Calculated properties

C1 Mn3 Sn1 in Pm-3m, no. 221 / r2SCAN meta-GGA / bulk modulus: 94 GPa / shear modulus: 61 GPa / Young's modulus: 151 GPa
Ba2 Pd1 in Fm-3m, no. 225 / r²SCAN+rVV10 / bulk modulus: 25 GPa / shear modulus: 7 GPa / Young's modulus: 18 GPa
N5 Ti4 in C2/m, no. 12 / r2SCAN meta-GGA / bulk modulus: 246 GPa / shear modulus: 155 GPa / Young's modulus: 385 GPa
O5 Si1 W1 in P4/n, no. 85 / r²SCAN+rVV10 / bulk modulus: 62 GPa / shear modulus: 63 GPa / Young's modulus: 141 GPa
Sr2InN in Cmcm / r²SCAN+rVV10 / bulk modulus: 41 GPa / shear modulus: 26 GPa / Young's modulus: 65 GPa
Rb2 Si12 Yb5 in P-4m2, no. 115 / r²SCAN+rVV10 / bulk modulus: 37 GPa / shear modulus: 27 GPa / Young's modulus: 65 GPa
Sr4Ti3GeO12 in Im-3m / r2SCAN meta-GGA / bulk modulus: 191 GPa / shear modulus: 125 GPa / Young's modulus: 308 GPa
O5 Ta1 V1 in P4/nmm, no. 129 / DFT (PBEsol) / bulk modulus: 121 GPa / shear modulus: 56 GPa / Young's modulus: 145 GPa
BaPtAl in P4/nmm / r²SCAN+rVV10 / bulk modulus: 22 GPa / shear modulus: 13 GPa / Young's modulus: 32 GPa
As3 Cs1 Na1 Ru3 in P4mm, no. 99 / r²SCAN+rVV10 / bulk modulus: 37 GPa / shear modulus: 18 GPa / Young's modulus: 47 GPa
As1 B2 Mo4 V1 in I4/mcm, no. 140 / r²SCAN+rVV10 / bulk modulus: 271 GPa / shear modulus: 140 GPa / Young's modulus: 358 GPa
Ba1 Ni2 Si2 in Cmcm, no. 63 / r²SCAN+rVV10 / bulk modulus: 72 GPa / shear modulus: 42 GPa / Young's modulus: 106 GPa